DFT results

Compound  Space group  Functional  Result
cubic antiperovskite Mg$_{3}$SbN  -  derived from AMSET without the carriers' screening of phonons (r2SCAN's bands fitted to HSE06's, with spin-orbit coupling), and from the phonons' Boltzmann equation (r2SCAN+rVV10)  peak p-type ZT at 600 K with the lattice thermal conductivity scaled from 300 K 0.114
rhombohedral Ba$_{2}$PCl  R-3m, No. 166  full matrix elements in PBEsol, on HSE06's bands  electron mobility μ$_{e}$ (full matrix elements) 33 cm2/V·s
tetragonal Y$_{2}$MgGa$_{2}$  P4/mbm, No. 127  r2SCAN  r2SCAN London penetration depth λ$_{L}$ in the clean limit, including any SOC correction 72 nm; coherence length ξ of the defect-free superconductor from r2SCAN, with any correction for spin-orbit interaction 1778 nm; product λ⟨ω²⟩ of EPC constant and mean square phonon frequency in r2SCAN, with any SOC correction 110 meV²; logarithmic average phonon frequency ω$_{log}$ in r2SCAN, including any spin-orbit correction 15.1 meV
(111) orthorhombic Ba$_{2}$In$_{2}$Se$_{5}$ surface  Pbca, No. 61  r2SCAN+rVV10  specific surface energy 0.6 J/m^2
orthorhombic La$_{3}$SbN$_{2}$  Pmmn, No. 59  r2SCANh  calculated minimum direct energy gap 0.47 eV; crystallographic density D$_{x}$ 6.38 g cm⁻³; E$_{compound}$ − E$_{competing}$ phases 16 meV/atom
triclinic Na$_{2}$Mn$_{3}$O$_{7}$  P-1, No. 2  r2SCAN+U  shear elastic modulus 34 GPa; Young's modulus 90 GPa
monoclinic nickel(II) pyrovanadate (Ni$_{2}$V$_{2}$O$_{7}$)  P2$_{1}$/c, No. 14  r2SCAN+U  bulk modulus B$_{0}$ 116 GPa
(11-20) rhombohedral ZnGaPS surface  R3m, No. 160  r2SCAN  ionization potential 5.9 eV
Ti2NbSnN  Cmcm  r2SCAN  magnetization M 0.0 μB per atom
Sc4GeTe4  C2/m  Boltzmann equation in the hybrid HSE06  off-diagonal share of the lattice thermal conductivity at room temperature in an HSE06 BTE calculation 3.04 %; HSE06-BTE average phonon linewidth normalized by frequency at room temperature 1.34 %
Hg5O2F5  C2/m  r2SCAN+rVV10  ω$_{p}$,a 3.11 eV; b-axis plasma frequency 3.01 eV; unscreened plasma frequency along c 2.69 eV; max. eigenvalue of the ω$_{p}$ tensor 3.13 eV
monoclinic Mn$_{2}$Te$_{3}$O$_{8}$  C2/c, No. 15  r2SCAN  magnetization M 0.0 μB per atom